DFT results

Within HSE06 hybrid DFT, N_O in amorphous In-Ga oxide (In:Ga = 1:5) (at an O site originally bonded to Ga at 1.87 Å, Ga at 1.94 Å, In at 2.16 Å, Fermi level at the conduction band minimum, against ½N2 and ½O2) (remark: a learned potential made the glass; not checked against measurements, and a related check on crystals missed; one site in one model) is found to have a charged-state formation energy (q = -1) of 2.89 eV. Within rev-vdW-DF2, the band of the bend of CH bonded to two C (mixed with the bend of OH bonded to two Al and Hf; the 5th highest in wavenumber of 7 such; one mode per cell) at the reacting site after the step O-H* + Hf(MeCp)2Me(OMe) → O-Hf(MeCp)2(OMe)* + CH4 on (0001)-oriented α-Al2O3 with a hydroxylated surface (15.3 bridging OH sites/nm²) (1.4 nm² cell) (remark: not checked against measurements; the product may have lower forms) is found to have an IR intensity per cell with the field normal to the surface of 3.3 km/mol. the reaction CH3CHC* → CH2CHC* + H* on Si-terminated TiSi(210) (axes b < c < a) was studied in rev-vdW-DF2 (remark: not checked against measurements), where its surface reaction energy ΔE, each adsorbate in its own cell equals 0.07 eV. 3-atom Ir nucleus on H-terminated Si(111) (1 H per top Si) (lowest form found, including any reaction with the surface) was studied in r²SCAN+rVV10 (remark: it reacts with the surface, and a lower structure may well be missing), where its shortest intracluster Ir–Ir distance equals 2.86 Å, its d_min to surface H equals 1.60 Å, its sum of the Bader charges of the cluster atoms equals -4.11 e, its cluster net spin magnetic moment from Hirshfeld analysis equals 0.0 μB and its cluster/support interaction energy with the isolated cluster kept at its adsorbed geometry (positive for attraction) equals 14.57 eV. Within LAK on r²SCAN geometries, a Ga atom (bonded to 4 O; 3.24 Å from the defect) at an O vacancy holding two H (charge 0; as two H on metals; the missing O was bonded to 1 In, 1 Ga and 1 Zn; nearest metals Ga at 1.7 Å, Zn at 1.8 Å, In at 2.7 Å, Zn at 2.8 Å and In at 3.5 Å) in low-density non-crystalline InGaZnO4 (mass density 5.24 g/cm³) (remark: such values missed their lab check; a learned potential made the glass; the sign means little, as η is near 1) is found to have a ⁷¹Ga quadrupolar coupling constant C_Q of -11.5 MHz. lithium- and hafnium-codoped wurtzite AlN, with 2.08% and 4.17% of cation sites occupied, respectively (stress-free, one quasi-random Al45Hf2LiN48 cell) was studied in HSE06 hybrid DFT (remark: this method missed its lab check), where its calculated band gap (counting any defect levels) equals 4.63 eV. the formation of dmap* and SiCl* from SiClOCH(CH2N(CH3)2)(CH3)* on the NiSi(111) surface terminated by Ni and Si (dmap: 1-dimethylamino-2-propoxide) was studied in rev-vdW-DF2 (remark: the saddle has no imaginary mode on a rigid slab; the barrier may be too low, as DFT didn't follow the whole path), where its d_TS(O-Si), breaking bond equals 2.11 Å, its q_Bader(ads) at the TS equals -0.71 e and its zero-point energy correction to the forward activation energy equals -0.03 eV. Within a collision-limit estimate on r²SCAN-D4//PBE0-D3(BJ), the gas-phase reaction Se(iPr)2 → Se(iPr) + iPr (remark: not checked against measurements) is found to have an upper-limit estimate of log10(k_∞ / s⁻¹) at T = 200 °C of -5.9, an upper-limit estimate of log10(k_∞ / s⁻¹) at T = 300 °C of -1.3 and an upper-limit estimate of log10(k_∞ / s⁻¹) at T = 400 °C of 2.0. Within r2SCAN meta-GGA, a Ga atom (bonded to 4 O; 3.81 Å from the defect) at an O vacancy holding one H (charge +1; as H on metal; the missing O was bonded to 2 In and 1 Ga; nearest metals In at 1.8 Å, In at 2.0 Å, Ga at 2.8 Å, In at 3.6 Å and Ga at 3.7 Å) in amorphous In-Ga-O with In:Ga = 1:1 (remark: such values missed their lab check; a learned potential made the glass; includes a lasting rearrangement of the glass) is found to have a ⁷¹Ga quadrupolar coupling constant C_Q of -10.8 MHz and an asymmetry parameter η of the electric field gradient tensor of 0.54. The step along [010] on the (100) surface of TiN (space group Fm-3m) (unreconstructed, one layer high, from the vicinal (501) surface with terraces 10.5 Å wide) was studied in RPBE on rescaled PBEsol geometries (remark: the same calculation in r2SCAN+rVV10 missed its lab check), where its step energy per repeat unit along the edge equals 819 meV and its step energy per unit length equals 191.4 meV/Å. F on O's site next to interstitial H in α-quartz SiO2 (space group P3221) (charge +1, spin 1/2, about C1 symmetry) was studied in DD-PBE0 on HSE06 geometries (remark: this charge is never the stable one), where its net unpaired spin on all fluorine atoms combined equals 0.00 electrons, its net unpaired spin on all hydrogen atoms combined equals 0.77 electrons, its net unpaired spin on all oxygen atoms combined equals 0.21 electrons and its net unpaired spin on all silicon atoms combined equals 0.01 electrons. Within transition-state theory on rev-vdW-DF2//r²SCAN+rVV10, tricarbonyl(1,3-cyclohexadiene)ruthenium adsorbed on a full inhibitor layer of pyridine (bound by pyridine → pyridine*; 2.5 per nm²) on bare (0001) face of ruthenium (1.57 nm² cell) (remark: not checked against measurements; it binds more strongly between the inhibitors; with estimated vibrations) is found to have a log10 of the molecular desorption rate constant in s⁻¹ at 150 °C of 12.6. Within HSE06 on r²SCAN+rVV10 geometries, monoclinic (P21/c) ZrO2 with Ca on 3.12% of the cation sites and compensating vacancies on 1.56% of the O sites (clamped to the polar phase's (001) plane at -1% biaxial strain, in its own lowest orientation, one quasi-random Zr31CaO63 cell) (remark: not checked against measurements) is found to have a calculated band gap (counting any defect levels) of 5.25 eV. Dichlorobis(cyclopentadienyl)hafnium adsorbed on a full inhibitor layer of butanethiol (bound by BuSH → C4H9S* + ½ H2; 6.1 per nm²), less one molecule per cell, on bare (111) face of copper (1.48 nm² cell, gas at 10 Pa) was studied in transition-state theory on rev-vdW-DF2//r²SCAN+rVV10 (remark: not checked against measurements; with estimated vibrations), where its log10 of the equilibrium site occupancy (fraction of sites) by the intact molecule at 250 °C, neglecting reactions equals -9.5. monoclinic Hf0.5Zr0.5O2, space group P21/c (clamped to the polar phase's (111) plane at +1% biaxial strain, in its own lowest orientation, one quasi-random Hf16Zr16O64 cell) was studied in r2SCAN meta-GGA (remark: not checked against measurements), where its shortest pseudocubic lattice parameter equals 4.944 Å, its intermediate edge length of the pseudocubic cell equals 5.102 Å and its long-axis lattice parameter of the pseudocubic cell equals 5.310 Å. Within RPBE//rev-vdW-DF2, CCCHCC on Al/Co-terminated CoAl(110) (remark: the same calculation in rev-vdW-DF2 missed its lab check) is found to have an E_f (vs. CH4(g), H2(g)) of 8.46 eV. the gas-phase dissociative electron attachment e⁻ + V(OH) → V + OH⁻ was studied in r²SCAN-D4//ωB97X-D3(BJ) (remark: not checked against measurements; a ground state's spin is unsure), where its E_th (thermochemical, 0 K) equals 3.34 eV. Within LAK + Boltzmann transport with a constant relaxation time, Ta3B2 (space group P4/mbm) (r2SCAN structure) (remark: the same calculation in r2SCAN missed its lab check on Hall coefficients for a constant mean free path) is found to have a weak-field ordinary Hall coefficient at 295 K with the magnetic field along the a axis of 1.59 ×10⁻¹⁰ m³/C, a normal Hall coefficient at 295 K in a weak magnetic field parallel to c (negative for n-type conduction) of 5.17 ×10⁻¹⁰ m³/C and an orientationally averaged weak-field ordinary Hall coefficient at 295 K of 2.78 ×10⁻¹⁰ m³/C. the gas-phase dissociative ionization e⁻ + SeH(OMe) → SeH + OCH3⁺ (rearranged) + 2 e⁻ was studied in ωB97M-V//ωB97X-D3(BJ) (remark: not checked against measurements), where its E_th (thermochemical, 0 K) equals 9.24 eV. Within HSE06 on r²SCAN+rVV10 geometries, Hf0.5Zr0.5O2 (Pca2₁) doped with Si at 6.25% of the cation sublattice (clamped to the polar phase's (001) plane at +1% biaxial strain, in its own lowest orientation, one quasi-random Hf15Zr15Si2O64 cell) (remark: not checked against measurements) is found to have an energy relative to the monoclinic film of 58.5 meV per formula unit. Within GGA-PBEsol, the twin boundary on (103) in the C54 phase of TiSi2 (with a the shortest axis and c the longest) (remark: not checked against measurements) is found to have a GB energy of 0.758 J/m^2. Within RPBE, Ta at the coincidence boundary between Ru (0001) and TiN (001) (one solute atom per 1.01 nm², matched at 16:11 surface cells, rotated by 4.3°, TiN strained by 3.1% and -0.2%) (remark: not checked against measurements; an idealized interface, with no sites tried inside the TiN) is found to have a solute segregation energy to the lowest-energy site from a substitutional site in bulk Ru (negative if bound) of -0.64 eV. The reaction O-H* + HfBr4 → O-HfBr3* + HBr (first ligand exchange) on hydroxylated m-HfO2(-111) with 2.3 terminal and 2.3 bridging OH groups per nm² (1.31 nm² cell) was studied in HSE06-D3(BJ)//r²SCAN+rVV10 (remark: not checked against measurements; other bonds change too), where its E(separated products) − E(separated reactants) equals -2.18 eV, its E(adsorbed products) − E(separated reactants), before desorption equals -2.91 eV and its energy of desorption of the gaseous product equals 0.73 eV. The V_Al–B complex in cubic AlNi3 (space group Pm-3m) (B next to 8 Ni) was studied in r2SCAN meta-GGA (remark: run without spin, though r2SCAN would give the crystal moments), where its minimum B-Ni distance equals 2.08 Å and its off-center displacement of B from the vacancy at the nearest ideal Al site equals 0.60 Å. Within GGA-PBEsol, vanadium (V, which isn't a vacancy) on Pt's site in Pt (space group Fm-3m) (remark: this method missed its lab check) is found to have a relaxation volume of -2.5 Å3, a dE_f/dε for biaxial strain in the (111) plane, tension positive of 36 meV/% and a ∂E_form/∂ε for [100] uniaxial loading with free lateral relaxation, tensile strain positive of 8 meV/%. Within B3LYP-D4/C-PCM, the second transition state in the aqueous cleavage of the Si-O bond of Si(OSiH3)2F-OSiH3 (a cluster model of SiO2) by water (helped by ethylenediamine) (3 further explicit waters, etchant at 1 mol/L, associative path; at this point: H transfer) is found to have a Si-O bond distance (bond to the leaving group) of 1.823 Å and an imaginary frequency (absolute value) of 777 cm-1. Within PW6B95-D3(BJ)//ωB97X-D3(BJ), the addition channel of the gas-phase WOF4 + SiH4 reaction leading to WH(SiH3O)F4 (remark: not checked against measurements) is found to have an enthalpy of reaction at 298 K of 12.0 kJ mol⁻¹. Within r²SCAN-D4/SMD//B3LYP-D4 with no outer waters, the aqueous conversion of [Al(H3SiO4)(OH)(H2O)4]⁺ (octahedral, singlet, ligand bound by 1 O, protonated at O ×3) to [Al(H3SiO4)(OH)(H2O)3]⁺ (trigonal bipyramidal, singlet, ligand bound by 1 O, protonated at O ×3) (balanced by liquid water; ligand, in any protonation state: silicate) (remark: not checked against measurements) is found to have a standard Gibbs energy change (ΔG°, 25 °C) of 6.2 kJ mol⁻¹. A vacancy of N in wurtzite AlN (space group P63mc) (net spin 1 μB at charge +2 and 0 μB at charge +1) was studied in HISS (remark: such values missed their lab check), where its full width at half maximum of the emission band at 0 K for electron capture at charge +2 equals 0.56 eV. Within optB88-vdW//rev-vdW-DF2, the surface reaction CCHO* + O* ⟶ CCO* + OH* on the Mo(111) slab (remark: not checked against measurements) is found to have a surface reaction energy ΔE, each adsorbate in its own cell of 0.42 eV. the second intermediate in the aqueous cleavage of the Si-N bond of Si(NH2)3-NHBH2 (a cluster model of SiBN) by acid hydrolysis with H3O⁺ (3 further explicit waters, etchant at 1 mol/L, associative path; at this point: adduct) was studied in B3LYP-D4/C-PCM, where its Si-N bond distance (bond to the leaving group) equals 1.763 Å, its new-bond length d(Si–O) equals 1.651 Å and its new bond–leaving group bond angle equals 116 °. RhH(CO)* → Rh(CO)* + H* on Rh(111) was studied in harmonic transition-state theory on optB88-vdW//rev-vdW-DF2 (remark: the same calculation in rev-vdW-DF2 missed its lab check on barriers), where its decadic logarithm of the forward rate coefficient in s⁻¹ at 200 °C equals 11.7, its decadic logarithm of the forward rate coefficient in s⁻¹ at 300 °C equals 12.1, its decadic logarithm of the forward rate coefficient in s⁻¹ at 400 °C equals 12.4 and its log10 of the reverse rate coefficient in s⁻¹ per surface site at 300 °C, for unit coverages of the reacting species equals 11.5.